formula & symmetry & case & functional & remark & surface energy γ [J/m^2] \\
\hline
(100)-oriented RuSn$_{2}$ surface & I4/mcm & 12.7 Å thick film & PET-MAD-S 1.6 (machine-learned potential) & - & 1.1 \\
(110)-oriented Sr$_{2}$SiO$_{4}$ surface & P2$_{1}$/m & 7.7 Å thick film & PBEsol & - & 1.1 \\
(100)-oriented IrGe surface & Pnma & 13.9 Å thick film & LDA & doubtful: it includes the strain energy of another functional's geometry & 2.4 \\
Ba2SrAu6 & P6/mmm & (10-10) surface, 21.4 Å film & HISS & doubtful: it includes the strain energy of another functional's geometry & 0.7 \\
(110)-oriented MgSc$_{3}$Fe$_{2}$ surface & P4/mmm & 11.0 Å thick film & LDA & doubtful: it includes the strain energy of another functional's geometry & 2.1 \\
NbCu2 & I4/mmm & (100) surface, 8.1 Å film & r2SCAN+SOC & - & 2.2 \\
(11$\bar{2}$0)-oriented Ti$_{2}$TaNbC$_{3}$ surface & R3m & 7.7 Å thick film & PET-OMat-S (machine-learned potential) & - & 2.9 \\
(100)-oriented Pd$_{2}$Au$_{8}$Al surface & C2/m & 13.8 Å thick film & HSE06 & doubtful: it includes the strain energy of another functional's geometry & 1.2 \\
(010)-oriented Hf$_{2}$ZrRhAu$_{2}$Al$_{3}$ surface & Amm2 & 11.6 Å thick film & MACE-MPA-0 (machine-learned potential) & - & 1.7 \\
(101)-oriented Mg$_{4}$Au$_{5}$Al surface & P4/mmm & 12.7 Å thick film & LDA & doubtful: it includes the strain energy of another functional's geometry & 1.6 \\
RuFeAl2 & Fm-3m & (110) surface, 6.2 Å film & PET-OMat-S (machine-learned potential) & - & 1.9 \\
(001)-oriented CaCoF$_{4}$ surface & I4$_{1}$/a & 8.2 Å thick film & LDA & doubtful: it includes the strain energy of another functional's geometry & 0.8 \\
(100)-oriented Sr$_{4}$PbSe$_{5}$ surface & I4/m & 19.6 Å thick film & HSE06 & - & 0.4 \\
BaSrPt & P3m1 & (11-20) surface, 6.6 Å film & r2SCAN+D3(BJ) & - & 0.7 \\
(11$\bar{2}$0)-oriented delta-Al$_{3}$Ni$_{2}$ surface & - & 4.0 Å thick film & LDA & doubtful: it includes the strain energy of another functional's geometry & 1.9 \\
(100)-oriented SrZn$_{2}$GeSi surface & I4mm & 8.7 Å thick film & HSE06 & doubtful: it includes the strain energy of another functional's geometry & 0.8 \\
(110)-oriented TiRhCoSn surface & F$\bar{4}$3m & 4.4 Å thick film & rVV10 & not the ground state; doubtful: it includes the strain energy of another functional's geometry & 1.4 \\
Rb2LiRhBr6 & P-3m1 & (10-10) surface, 18.9 Å film & TM & doubtful: it includes the strain energy of another functional's geometry & 0.1 \\
(110)-oriented Ti$_{2}$MoAu surface & Fm$\bar{3}$m & 11.1 Å thick film & PET-OMAD-S (machine-learned potential) & - & 2.0 \\
MgZrN2 & I41/amd & (110) surface, 14.1 Å film & HSE06 & - & 2.7 \\
(11$\bar{2}$0)-oriented MnFe$_{2}$Ni surface & P$\bar{6}$m2 & 7.3 Å thick film & PET-OMat-S (machine-learned potential) & - & 2.6 \\
MgCrO3 & R-3 & (0001) surface, 9.1 Å film & LDA & doubtful: it includes the strain energy of another functional's geometry & 1.1 \\
(11$\bar{2}$0)-oriented IrRhZn$_{4}$Si$_{2}$ surface & P$\bar{6}$m2 & 10.1 Å thick film & PET-MAD-S 1.6 (machine-learned potential) & doubtful: the cell's symmetry or starting geometry may have kept it from a lower structure & 1.5 \\
(10$\bar{1}$0)-oriented RbAgF$_{2}$ surface & R$\bar{3}$m & 3.5 Å thick film & r2SCAN & doubtful: it includes the strain energy of another functional's geometry & 0.2 \\
CaAs2 & Pnma & (001) surface, 10.4 Å film & HISS & doubtful: it includes the strain energy of another functional's geometry & 0.7 \\
(110)-oriented Ta$_{4}$Rh$_{5}$In surface & P4/mmm & 4.1 Å thick film & HSE06 & doubtful: it includes the strain energy of another functional's geometry & 2.3 \\
(010)-oriented ZrNb$_{2}$C$_{3}$ surface & Immm & 4.5 Å thick film & optB88-vdW & doubtful: it includes the strain energy of another functional's geometry & 1.9 \\
(100)-oriented V$_{7}$Pt surface & I4/mmm & 4.2 Å thick film & r2SCAN & - & 2.8 \\
ScAlGe & Cmcm & (100) surface, 3.9 Å film & r2SCAN & - & 1.3 \\
Ba2MgP2 & Cmc21 & (100) surface, 8.9 Å film & PET-OMat-S (machine-learned potential) & - & 0.7 \\
Mg2HfPt3 & P-3m1 & (10-10) surface, 11.8 Å film & r2SCAN & - & 1.6 \\
(11$\bar{2}$0)-oriented NiCu$_{3}$ surface & R$\bar{3}$m & 6.2 Å thick film & r2SCAN & - & 2.1 \\